{"compound": "Ba6Si2Bi", "space_group": "Immm", "method": "r2SCAN meta-GGA", "Ba 5d contribution to N(EF) in states per eV per Ba atom": 0.27, "Si 3p contribution to N(EF) in states per eV per Si atom": 0.071, "Bi 6s contribution to N(EF) in states per eV per Bi atom": 0.003, "Bi 6p contribution to N(EF) in states per eV per Bi atom": 0.027}
{"compound": "La5AgIn4", "space_group": "P4/mmm, No. 123", "method": "r2SCAN meta-GGA", "La 5d contribution to N(EF) in states per eV per La atom": 0.75, "La 4f contribution to N(EF) in states per eV per La atom": 0.084, "Ag 4d contribution to N(EF) in states per eV per Ag atom": 0.044, "In 5s contribution to N(EF) in states per eV per In atom": 0.033, "In 5p contribution to N(EF) in states per eV per In atom": 0.31}
{"compound": "SrZn2Al2", "space_group": "I4/mmm", "method": "r2SCAN meta-GGA", "Sr 4d contribution to N(EF) in states per eV per Sr atom": 0.48, "Zn 3d contribution to N(EF) in states per eV per Zn atom": 0.010, "Al 3p contribution to N(EF) in states per eV per Al atom": 0.38}
{"compound": "NbMoCo", "space_group": "Fddd, No. 70", "method": "r2SCAN meta-GGA", "Nb 4d contribution to N(EF) in states per eV per Nb atom": 1.11, "Mo 4d contribution to N(EF) in states per eV per Mo atom": 0.93, "Co 3d contribution to N(EF) in states per eV per Co atom": 0.85}
{"compound": "CuZn5", "space_group": "Amm2, No. 38", "method": "r2SCAN meta-GGA", "Cu 3d contribution to N(EF) in states per eV per Cu atom": 0.048, "Zn 3d contribution to N(EF) in states per eV per Zn atom": 0.004}
{"compound": "Zr2NiAs2", "space_group": "P63/mmc, No. 194", "method": "r2SCAN meta-GGA", "Zr 4d contribution to N(EF) in states per eV per Zr atom": 0.31, "Ni 3d contribution to N(EF) in states per eV per Ni atom": 0.079, "As 4s contribution to N(EF) in states per eV per As atom": 0.003, "As 4p contribution to N(EF) in states per eV per As atom": 0.027}
{"compound": "UCo2Ge2", "space_group": "C2/m, No. 12", "method": "r2SCAN meta-GGA", "U 6d contribution to N(EF) in states per eV per U atom": 0.38, "U 5f contribution to N(EF) in states per eV per U atom": 1.33, "Co 3d contribution to N(EF) in states per eV per Co atom": 0.68, "Ge 4s contribution to N(EF) in states per eV per Ge atom": 0.015, "Ge 4p contribution to N(EF) in states per eV per Ge atom": 0.18}
{"compound": "HfPd3Pt4", "space_group": "Immm, No. 71", "method": "r2SCAN meta-GGA", "Hf 5d contribution to N(EF) in states per eV per Hf atom": 0.12, "Pd 4d contribution to N(EF) in states per eV per Pd atom": 0.44, "Pt 5d contribution to N(EF) in states per eV per Pt atom": 0.72}
{"compound": "K2PuHfTe4", "space_group": "P2/m, No. 10", "method": "r2SCAN+rVV10", "Pu 6d contribution to N(EF) in states per eV per Pu atom": 0.26, "Pu 5f contribution to N(EF) in states per eV per Pu atom": 2.28, "Hf 5d contribution to N(EF) in states per eV per Hf atom": 0.80, "Te 5s contribution to N(EF) in states per eV per Te atom": 0.003, "Te 5p contribution to N(EF) in states per eV per Te atom": 0.069}
{"compound": "Y3RhIr2ZnIn2", "space_group": "Amm2, No. 38", "method": "r2SCAN meta-GGA", "Y 4d contribution to N(EF) in states per eV per Y atom": 0.70, "Rh 4d contribution to N(EF) in states per eV per Rh atom": 0.52, "Ir 5d contribution to N(EF) in states per eV per Ir atom": 0.44, "Zn 3d contribution to N(EF) in states per eV per Zn atom": 0.011, "In 5s contribution to N(EF) in states per eV per In atom": 0.046, "In 5p contribution to N(EF) in states per eV per In atom": 0.72}
{"compound": "LaAgAl", "space_group": "C2/m, No. 12", "method": "r2SCAN meta-GGA", "La 5d contribution to N(EF) in states per eV per La atom": 1.02, "La 4f contribution to N(EF) in states per eV per La atom": 0.092, "Ag 4d contribution to N(EF) in states per eV per Ag atom": 0.064, "Al 3p contribution to N(EF) in states per eV per Al atom": 0.55}
{"compound": "SrAu", "space_group": "Pnma, No. 62", "method": "r2SCAN meta-GGA", "Sr 4d contribution to N(EF) in states per eV per Sr atom": 0.53, "Au 5d contribution to N(EF) in states per eV per Au atom": 0.033}